Compound, Case, Theory, Remark, Result
bare Cu(111) surface, "reaction Ru(EtCp)2 → Ru(EtCp)* + EtCp* (Ru(EtCp)2 = bis(ethylcyclopentadienyl)ruthenium) at a full inhibitor layer of acetic acid (bound by AcOH → C2H3O2* + ½ H2; 6.7 per nm²), less one molecule per cell,, surface cell area 1.48 nm²", rev-vdW-DF2//r2SCAN+rVV10, "not checked against measurements; a product has no bond to the surface, and might desorb; the inhibitors move aside, over an unknown barrier", ΔE_r for forming the adsorbed products from the non-interacting reactants 1.94 eV
reaction Ir(acac)3* + O* → Ir(acac)2* + CH3C(O)2CHC(CH3)O* on Ir(111), acac: acetylacetonate, rev-vdW-DF2, this method puts whole depositions too far uphill, ΔE_r (each adsorbed species calculated separately) -0.84 eV
"loss of one H atom from adsorbed CH3CH(CH3)OH to the Rh(111) surface, leaving CH3CH(CH3)O* and H*", -, optB88-vdW//rev-vdW-DF2, not checked against measurements, ΔE_r (each adsorbed species calculated separately) -0.26 eV
"detachment of CH3NCH2 from surface-bound W(CH3NCH2), with both CH3NCH2 and W staying adsorbed, on W(110)", -, r2SCAN+rVV10//rev-vdW-DF2, this method puts whole depositions too far uphill, ΔE_r (each adsorbed species calculated separately) -0.37 eV
Si(100)-(2×1) passivated with one F per dimer atom (two per dimer), "etch step (*Si)2(*SiF)GeF + F(g) → (*Si)2GeF2 + *SiF• (F• breaking the Ge-Si dimer bond, from the Ge side; Ge in place of the reacting Si atom), 1.18 nm² supercell", HSE06-D3(BJ)//r2SCAN+rVV10 with a ωB97M-V cluster correction, not checked against measurements, reaction energy from the separated reactants to the product -3.06 eV
4H-SiC(0001) slab with the remaining surface sites capped by H atoms, "reaction SiH3* + H* → SiH2* + H2(g) (elimination from an adsorbed fragment; the group's H leaves with the other site's H, and its Si atom bonds to that site) at two neighbouring top atoms (Si-SiH3 and Si-H), cell area 0.98 nm²", rev-vdW-DF2//r2SCAN+rVV10, not checked against measurements, "E(separated products) − E(initial state) 1.35 eV; reaction energy (to the adsorbed products, before desorption) 1.31 eV; gaseous product desorption energy 0.05 eV"
reaction Ru(tmm)(CO)3* + O* → Ru(CO)3* + CH2C(CH2)CH2O* on Ru(0001), tmm: trimethylenemethane, RPBE//rev-vdW-DF2, this method puts whole depositions too far uphill, ΔE_r (each adsorbed species calculated separately) 0.29 eV
a-Si3N4 with an areal density of 4.3 per nm² for NH2 and 4.3 per nm² for NH, "reaction N-H* + MoCl5 → N-MoCl4* + HCl at a full inhibitor layer of octylphosphonic acid (bound by OctPO3H2 + NH2* → PC8H18O3* + NH3; 4.3 per nm²), less one molecule per cell,, surface cell area 1.16 nm²", optB88-vdW//r2SCAN+rVV10, not checked against measurements; its edge-sharing tetrahedra may be unusually reactive; one patch of a glass that a learned potential made; the reference layer relaxed to a lower form; the slab has a lower form, "reaction energy to the fully separated products, referenced to the separated reactants 2.11 eV"
"Al–C2H5 bond cleavage in adsorbed Al(C2H5), giving Al* + C2H5*, on Al/Sc-terminated Al3Sc(111)", -, r2SCAN+rVV10//rev-vdW-DF2, this method puts whole depositions too far uphill, ΔE_r (each adsorbed species calculated separately) 0.19 eV
reaction Ta((CH3)3CNH)(NH)* + H* → Ta(NH)* + (CH3)3CNH2* on N-terminated ε-TaN(10-11), -, rev-vdW-DF2, this method puts whole depositions too far uphill, ΔE_r (each adsorbed species calculated separately) 1.08 eV
Al2O3 in non-crystalline form, "reaction Al-O + H2O → Al-OH + H-O of one molecule with one Al-O bond, at one 1.83 Å bond selected for low transition-state and product energies, attacked Al coordinated by 5 O, leaving O by 3 Al, Al–O–Al angles of 118° and 148° to the breaking bond", r2SCAN on r2SCAN+rVV10 geometries, the same calculation in r2SCAN+rVV10 missed its lab check on reaction energies; a learned potential made the glass; other bonds change too; the search is unsure in glasses with a metal; includes a lasting rearrangement of the glass, ΔE_r with respect to the isolated gas molecule and the empty glass host (exothermic if < 0) -0.72 eV
"SiClF3_ad → SiF3_ad + Cl_ad on δ-Ni2Si (100) (Ni-terminated, axes b < a < c)", -, RPBE//rev-vdW-DF2, not checked against measurements, ΔE_r (each adsorbed species calculated separately) -0.71 eV
"model native oxide of W: a-WO3, 4.1 OH nm⁻²", "reaction [C4H12NSi]H* + MoO2Cl2 → [C4H12NSi]MoO2Cl* + HCl at a full inhibitor layer of bis(dimethylamino)dimethylsilane (bound by SiMe2(NMe2)2 + 2 H* → SiC4H13N* + C2H7N; 2.0 per nm²), surface cell area 1.46 nm²", HSE06-D3(BJ)//r2SCAN+rVV10, "not checked against measurements; a product has no bond to the surface, and might desorb; one patch of a glass that a learned potential made; other bonds change too; the reference layer relaxed to a lower form", "ΔE_r for forming the adsorbed products from the non-interacting reactants -0.57 eV; reaction energy to the fully separated products, referenced to the separated reactants -0.18 eV"
MoO2Br2* + Zn* → MoO2Br* + ZnBr* on Mo(110), -, optB88-vdW//rev-vdW-DF2, this method puts whole depositions too far uphill, ΔE_r (each adsorbed species calculated separately) 0.35 eV
scission of surface-bound Ti(NH2)I3 into surface-bound TiI3 and NH2 on the N/Ti termination of TiN(100), -, r2SCAN+rVV10//rev-vdW-DF2, this method puts whole depositions too far uphill, ΔE_r (each adsorbed species calculated separately) 1.45 eV
the reaction Ti(N(CH3)2)Cl* → Ti(N(CH3)2)* + Cl* on Si-terminated C49-TiSi2(021) (axes a < c < b), -, optB88-vdW//rev-vdW-DF2, this method puts whole depositions too far uphill, ΔE_r (each adsorbed species calculated separately) 0.25 eV